The (100) surface of Al4InPSb4 in I-4 (14.4 Å film) was studied in PBEsol, where its surface energy equals 0.9 J/m2.